{"compound": "rhombohedral CdZn₃S₄", "space_group": "No. 160", "system": "pressurized to 3 GPa", "method": "DFT-r2SCAN", "static relative permittivity": 8.3}
{"compound": "monoclinic Sc₂Hf₂O₇", "space_group": "No. 12", "method": "DFT-PBEsol", "static relative permittivity": 14.2}
{"compound": "monoclinic Mg₂CdZnSe₄", "space_group": "No. 8", "system": "(001) in-plane biaxial strain of -1.6%", "method": "DFT-PBEsol", "static relative permittivity": 8.7}
{"compound": "monoclinic Rb₂Li₂ThO₄", "space_group": "No. 12", "system": "+2.25% (010) biaxial strain, out-of-plane dimension fixed", "method": "DFT-PBEsol", "static relative permittivity": 15.8}
{"compound": "MgZn4S4Se", "space_group": "R3m", "system": "+2% biaxial strain in the (0001) plane", "method": "DFT-r2SCAN", "static relative permittivity": 8.7}
{"compound": "ScInN2", "space_group": "Pmmm", "method": "DFT-PBEsol", "remark": "doubtful", "static relative permittivity": 44.5}
{"compound": "rhombohedral MgY₂SnO₆", "space_group": "No. 148", "method": "r²SCAN+D3(BJ)", "static relative permittivity": 18.2}
{"compound": "trigonal Sr₃Se₂Te", "space_group": "No. 164", "method": "DFT-PBEsol", "static relative permittivity": 11.7}
{"compound": "tetragonal BeZn₂CdSe₄", "space_group": "No. 111", "method": "DFT-r2SCAN", "static relative permittivity": 9.4}
{"compound": "MgCdO2", "space_group": "I-42d", "system": "at 12 GPa", "method": "DFT-PBEsol", "static relative permittivity": 11.6}
{"compound": "monoclinic Al₅P₂AsBi₂", "space_group": "No. 5", "method": "DFT-PBEsol", "remark": "doubtful", "static relative permittivity": 14.4}
{"compound": "trigonal RbPtO₆Cl", "space_group": "No. 149", "system": "+1% strain applied along the [0001] axis", "method": "DFT-r2SCAN", "static relative permittivity": 8.4}
{"compound": "CsRb5Au2Br4", "space_group": "C2/m", "system": "-1.5% biaxial strain in the (001) plane", "method": "r²SCAN+D4", "static relative permittivity": 5.1}
{"compound": "orthorhombic InAlGa₂P₄", "space_group": "No. 25", "method": "DFT-r2SCAN", "static relative permittivity": 11.3}
{"compound": "rhombohedral InAl₃P₂As₂", "space_group": "No. 160", "system": "(0001) in-plane biaxial strain of +2%", "method": "DFT-r2SCAN", "static relative permittivity": 10.9}
{"compound": "tetragonal Cs₂Na₂OIBr", "space_group": "No. 107", "method": "DFT-PBEsol", "static relative permittivity": 8.2}
{"compound": "monoclinic CaBi₂O₄", "space_group": "No. 12", "method": "DFT-r2SCAN", "static relative permittivity": 26.1}
{"compound": "monoclinic calcium scandate (CaSc₂O₄)", "space_group": "No. 11", "method": "DFT-PBEsol", "static relative permittivity": 18.4}
{"compound": "monoclinic CsRbHOI", "space_group": "No. 8", "method": "DFT-PBEsol", "remark": "doubtful: the cells may differ in a second way, such as a distortion that only some of them made, so their differences needn't come from the stated change", "static relative permittivity": 14.2}
{"compound": "orthorhombic CsRbNa₂Ti₂O₆", "space_group": "No. 38", "system": "+2.4% strain applied along the [100] axis", "method": "DFT-PBEsol", "static relative permittivity": 12.1}
{"compound": "Cs2Li4Br5Cl", "space_group": "I-42m", "method": "DFT-PBEsol", "static relative permittivity": 6.0}
{"compound": "tetragonal Ba₂CdWO₆", "space_group": "No. 87", "system": "pressurized to 6 GPa", "method": "DFT-r2SCAN", "static relative permittivity": 22.5}
{"compound": "tetragonal Li₂BaSnO₄", "space_group": "No. 121", "method": "DFT-PBEsol", "static relative permittivity": 10.9}
{"compound": "K2PdClBr3", "space_group": "Amm2", "method": "DFT-PBEsol", "remark": "doubtful", "static relative permittivity": 5.7}
{"compound": "LiCuAl2Se4", "space_group": "I-42m", "method": "DFT-PBEsol", "static relative permittivity": 8.7}
{"compound": "Sn3GeO8", "space_group": "Immm", "method": "DFT-PBEsol", "remark": "doubtful", "static relative permittivity": 13.9}
{"compound": "tetragonal Ba₄AsTe₂I", "space_group": "No. 139", "system": "in the Ba₄SbTe₂I lattice", "method": "DFT-r2SCAN", "remark": "doubtful", "static relative permittivity": 18.3}
{"compound": "antifluorite lithium telluride", "space_group": "No. 225", "method": "r²SCAN+D3(BJ)", "static relative permittivity": 7.7}
{"compound": "monoclinic LuFCl₂", "space_group": "No. 15", "method": "DFT-PBEsol", "static relative permittivity": 11.0}
{"compound": "rhombohedral Rb₃Ag₃Sb₂", "space_group": "No. 166", "method": "DFT-PBEsol", "static relative permittivity": 13.2}
{"compound": "tetragonal Cs₃KPt₂H₄", "space_group": "No. 115", "system": "in the KRb₃Pt₂H₄ lattice", "method": "DFT-r2SCAN", "static relative permittivity": 7.1}
{"compound": "monoclinic Ga₂Te₂S", "space_group": "No. 9", "method": "DFT-PBEsol", "static relative permittivity": 10.9}